Formula & Symmetry & System & Theory & Remark & Result & observed \\
\hline
Cr1 O6 Pt1 Sb1 & P42nm & - & r²SCAN+U & - & Cr–O nearest-neighbor distance 1.97 Å; Sb–O nearest-neighbor distance 1.98 Å; Pt–O nearest-neighbor distance 2.00 Å & - \\
RhPSe & P213 & holes & r²SCAN+SOC & The undoped crystal's own electrons and holes change the coefficient by 10 μV/K or more up to 10¹⁸ per cm³ at 900 K, and the second set's often at heavier doping and lower temperature too. Those values hang on the gap, and on giving electrons and holes the same relaxation time. r2SCAN usually makes a gap too narrow. HSE06 gives these bands a gap of 1.79 eV & Seebeck coefficient at 600 K and a carrier concentration of 1e+18 cm⁻³ 677 μV/K; Seebeck coefficient at 600 K and a carrier concentration of 1e+19 cm⁻³ 479 μV/K; Seebeck coefficient at 600 K and a carrier concentration of 1e+20 cm⁻³ 284 μV/K; Seebeck coefficient at 600 K and a carrier concentration of 1e+21 cm⁻³ 118 μV/K & - \\
CrSbS3 (chromium antimony trisulfide) & Pnma & at 300 K & r²SCAN+rVV10 & - & median velocity of phonons carrying heat along the best-conducting direction 2.0 km s⁻¹; median phonon scattering time for heat-carrying modes in the direction of best heat conduction 7.8 ps & - \\
Mg2Rh3O8 & C2/m & at 300 K & r2SCAN & - & lattice thermal conductivity along the a axis 6.6 W/m·K; κ_ph ∥ b 11 W/m·K; lattice thermal conductivity along [001] 13 W/m·K & - \\
cubic perovskite lithium barium fluoride & - & - & r2SCAN & - & static k value 13.0 & static permittivity 11.71 (cubic) \\
AgGa3As2Se2 & P-4m2 & - & r²SCAN+SOC & The undoped crystal's own electrons and holes change the coefficient by 10 μV/K or more up to 10¹⁸ per cm³ at 600 K and up to 10¹⁹ at 900 K, and the second set's often at heavier doping and lower temperature too. Those values, of which some even have their sign reversed, hang on the gap, and on giving electrons and holes the same relaxation time. r2SCAN usually makes a gap too narrow. HSE06 gives these bands a gap of 0.87 eV & relaxation-time-normalized electrical conductivity of the undoped crystal at 300 K 0.00052 ×10¹⁸ per Ω m s; relaxation-time-normalized electrical conductivity of the undoped crystal at 600 K 0.081 ×10¹⁸ per Ω m s; relaxation-time-normalized electrical conductivity of the undoped crystal at 900 K 0.53 ×10¹⁸ per Ω m s & - \\
As1 Ge1 Se1 & Pnna & at 600 K & r²SCAN+rVV10 & - & cubic force at classical thermal amplitudes (% of harmonic) 22; percent of heat-carrying phonon scattering due to four-phonon processes 18; coherence contribution to lattice thermal conductivity in percent 8 & - \\
zinc-blende indium antimonide & F-43m & - & r²SCAN+rVV10 & may be too low, without LO-TO splitting & highest phonon frequency ω_max 182 cm⁻¹ & - \\
magnesium mercury cadmium selenide (MgHg2Cd2Se5) & I-4m2 & negative charge carriers (e⁻) & r²SCAN+SOC & The undoped crystal's own electrons and holes change the coefficient by 10 μV/K or more up to 10¹⁸ per cm³ at 900 K, and the second set's often at heavier doping and lower temperature too. Those values hang on the gap, and on giving electrons and holes the same relaxation time. r2SCAN usually makes a gap too narrow. HSE06 gives these bands a gap of 0.86 eV & Seebeck coefficient at 600 K and a carrier concentration of 1e+18 cm⁻³ -266 μV/K; Seebeck coefficient at 600 K and a carrier concentration of 1e+19 cm⁻³ -114 μV/K & - \\
Hf2ZrN4 & Cmcm & at 300 K & r2SCAN & - & cubic force at classical thermal amplitudes (% of harmonic) 12; percent of heat-carrying phonon scattering due to four-phonon processes 10; coherence contribution to lattice thermal conductivity in percent 4 & - \\
Na3Sc(BO3)2 & P21/c & - & r2SCAN & - & enthalpy of formation -2.68 eV atom⁻¹ & - \\
CaMg2N2 (calcium magnesium nitride) & P-3m1 & negative charge carriers (e⁻) & r²SCAN+SOC & - & Seebeck coefficient at 300 K and a carrier concentration of 1e+18 cm⁻³ -325 μV/K; Seebeck coefficient at 300 K and a carrier concentration of 1e+19 cm⁻³ -154 μV/K; Seebeck coefficient at 300 K and a carrier concentration of 1e+20 cm⁻³ -114 μV/K; Seebeck coefficient at 300 K and a carrier concentration of 1e+21 cm⁻³ -47 μV/K & - \\
zirconium vanadium oxide (Zr11VO24) & P1 & - & r²SCAN+U and HSE06 & - & electronic dielectric constant 4.60; ionic part of the relative permittivity 15.1; optical index n 2.14; Δn 0.063; sub-bandgap reflectance 0.132; electronic polarizability 54.9 Å³ per formula unit & - \\
In2Te5 & C2/m & - & r²SCAN+rVV10 & - & theoretical band-gap energy 0.82 eV & - \\
scandium chromium iridium oxide (Sc2CrIrO8) & Cmmm & - & r2SCAN & has imaginary modes; without LO-TO splitting & top zone-centre optical mode 803 cm⁻¹ & - \\
intermetallic Mo2Zn9Ga3 & P-3m1 & - & r2SCAN & - & electron-phonon interaction constant λ_el-ph 0.37; proportion of the total e-ph coupling strength λ carried by the three lowest-lying branches 13 %; superconducting transition temperature 0.14 K; T_c^aniso 0.18 K; critical temperature T_c estimated with McMillan's equation 0.16 K; Allen–Dynes T_c 0.17 K & - \\
RbAlF4 (rubidium tetrafluoroaluminate) & Pmmn & - & r2SCAN & - & average Rb vibrational frequency ω_av 84 cm⁻¹; average Al vibrational frequency ω_av 458 cm⁻¹; average F vibrational frequency ω_av 320 cm⁻¹ & - \\
cristobalite-type phosphorus oxynitride & I212121 & - & r2SCAN & - & elastic constant C44 62.2 GPa; elastic constant C55 71.0 GPa; elastic constant C66 52.8 GPa & - \\
InS & Pnnm & - & r2SCAN & - & α_e 0.740; polaronic binding energy of a conduction electron 24 meV; electron effective mass including polaronic renormalisation 0.42 m_0; Frohlich coupling strength for holes 0.879; polaronic binding energy of a hole 29 meV; polaron effective mass m_p* (holes) 0.69 m_0 & - \\
calcium silver fluoride (CaAg2F8) & P4/mcc & - & r2SCAN & - & phonon contribution to the Helmholtz free energy (T = 50 K) 49 meV/atom; phonon contribution to the Helmholtz free energy (T = 100 K) 46 meV/atom; phonon contribution to the Helmholtz free energy (T = 200 K) 31 meV/atom; phonon contribution to the Helmholtz free energy (T = 298 K) 8 meV/atom; phonon contribution to the Helmholtz free energy (T = 600 K) -104 meV/atom; phonon contribution to the Helmholtz free energy (T = 1000 K) -310 meV/atom & - \\
α-lithium aluminium hydride & - & negative charge carriers (e⁻) & r²SCAN+SOC & - & (PF/τ)_max (300 K) 14 ×10¹⁰ W/(m K² s); (PF/τ)_max (600 K) 40 ×10¹⁰ W/(m K² s); (PF/τ)_max (900 K) 66 ×10¹⁰ W/(m K² s) & - \\
cobalt niobium oxide (CoNbO4) & C2/m & - & r²SCAN+U & - & root-mean-square displacement of Co along one axis at 0 K 0.033 Å; root-mean-square displacement of Nb along one axis at 0 K 0.030 Å; root-mean-square displacement of O along one axis at 0 K 0.053 Å & - \\
Ba6 S1 Se3 Te2 & C2/m & - & r²SCAN+SOC & - & 900 K intrinsic carrier concentration 8e+14 cm⁻³ & - \\
TlBiTe2 (thallium bismuth telluride) & R-3m & - & HSE06+SOC & - & undoped thermopower S at 300 K with relaxation time inversely proportional to the DOS -17 μV/K; undoped thermopower S at 600 K with relaxation time inversely proportional to the DOS -18 μV/K; undoped thermopower S at 900 K with relaxation time inversely proportional to the DOS -23 μV/K & - \\